Simulation summary

HSE06 predicts that Cd2SnGeP4 in I-4 has a calculated band gap of 1.4 eV.
HSE06 gives Rb2Mo3O10 (rubidium molybdenum oxide) in C2/c a calculated band gap of 4.9 eV.
HSE06 predicts that NaGaGeO4 in Pnma has a calculated band gap of 4.6 eV.
r²SCAN predicts that ordered Ga0.2Al0.8As in R3m has a calculated band gap of 1.6 eV.
r²SCAN predicts that Y3InTe6 in C2/m has a calculated band gap of 0.2 eV.
r²SCAN gives NdSb5O12 in R-3m (remark: 4f levels left out) a calculated band gap of 3.9 eV.
HSE06 predicts that Sr2AlVO6 in Fm-3m has a calculated band gap of 2.6 eV.
HSE06 gives In4S3 (indium sulfide) in C2/m a calculated band gap of 1.7 eV.